Crystal  Space group  Case  Functional  Remark  Result  experiment
RhTaGe (010) surface  Pnma  7.7 Å film  rev-vdW-DF2  doubtful: it includes the strain energy of another functional's geometry  surface formation energy 2.59 J/m²  -
CdS (010) surface  Pmmn  12.7 Å film  r²SCAN  -  electron affinity 4.25 eV  CdS (P63mc): electron affinity = 4.5 eV
Al₂Ga₂P₃As  C2  neutral phosphorus antisite on the arsenic site, 32-atom cell, from the pure elements  r2SCAN-L  doubtful: it includes the strain energy of another functional's geometry  formation energy E_f -0.23 eV  -
BiSnTi₄N₂ (11-20) surface  P-6m2  4.8 Å film  GGA-PBEsol  -  surface formation energy 1.55 J/m²  -
orthorhombic InAgSe₂ (010) surface  -  4.3 Å film  TASK  -  E_vac − E_VBM 5.70 eV  -
MoNb₈ (100) surface  I4/mmm  9.8 Å film  r²SCAN  -  work function Φ 3.62 eV  -
BiRhCa (100) surface  Pnma  3.6 Å film  r2SCAN+SOC  -  E_vac − E_VBM 3.30 eV  -
Al₃GaAs₂Sb₂ (11-20) surface  P3m1  10.4 Å film  HSE  -  E_vac − E_VBM 5.37 eV  -
D019 InTi₃  P6₃/mmc  tungsten-on-titanium substitution, 1 in 18  GGA-PBEsol  -  substitutional energy 0.56 eV  -
Sn₃NiIr₂Sc₃  P31m  neutral vacancy on the tin sublattice, 27-atom cell  r²SCAN  -  D(E) averaged from about 0.4 eV below to about 0.4 eV above EF 0.439 states/eV per atom  -
perovskite CrInO₃ (100) surface  -  8.0 Å film  r2SCAN+rVV10  not the ground state; doubtful: it includes the strain energy of another functional's geometry  surface formation energy 1.98 J/m²  -
NbTiGe  P4/nmm  magnesium-on-titanium substitution, 1 in 8  r2SCAN+rVV10  doubtful: it includes the strain energy of another functional's geometry  substitutional energy 1.73 eV  -
NiWO4  P2/c  P substituting for Ni, 1 in 4  r2SCAN+rVV10  not the ground state  net magnetic moment of the simulation cell (spin only) 5 μB; maximum local spin moment 1.669 μB  -
Pd₂PuSi₂ (100) surface  I4/mmm  4.0 Å film  TASK  not the ground state  D(E) averaged from about 0.2 eV below to about 0.2 eV above EF 1.079 states/eV per atom; degree of spin polarisation around EF 34.52 %; maximum local spin moment 5.507 μB  -
VZr₂C  P6₃/mmc  -  GGA-PBEsol  -  magnetic moment per atom 0.27 μB/atom  -
In₂Ni₆C  P4/mmm  neutral vacancy on the nickel sublattice (13-fold site), 36-atom cell, from the pure elements  r²SCAN  -  formation energy E_f 1.02 eV  -